Computed values

According to binary-encounter-Bethe (BEB) theory on G0W0 levels//ωB97X-D3(BJ), gaseous BF(NH3) (name: amminefluoroboron) (remark: not checked against measurements) has an electron impact energy at maximum σ_ion of 82 eV. At the binary-encounter-Bethe (BEB) theory on G0W0 levels//ωB97X-D3(BJ) level, gaseous SnF4(NH3) (name: amminetetrafluorotin) (remark: not checked against measurements) shows an electron impact energy at maximum σ_ion of 104 eV.